DFT results

The initial uptake of bis(ethylbenzene)molybdenum with no inhibitor on pristine TiN(100) against an amorphous Al2O3 surface carrying 7.2 OH groups per nm² (precursor at 10 Pa) was studied in transition-state theory on rev-vdW-DF2//r²SCAN+rVV10 (no better than guessing on published processes) (remark: this method missed its lab check on sticking probabilities; first steps on ideal surfaces, not a film's selectivity; one patch of a glass that a learned potential made; the limits are for a further step that takes 1 s or no time; the slab has a lower form; this approach missed its lab check on selectivity; uptake on Al2O3 may be too low; uptake on TiN(100) may be too high), where its lower limit of log10 of the uptake rate on TiN(100) over that on Al2O3 at 250 °C equals 3.9, its lower limit of log10 of the uptake rate on TiN(100) over that on Al2O3 at 350 °C equals 3.4, its upper end of the estimated range of log10 of the TiN(100)-to-Al2O3 uptake rate ratio at 250 °C equals 7.3 and its upper end of the estimated range of log10 of the TiN(100)-to-Al2O3 uptake rate ratio at 350 °C equals 8.4.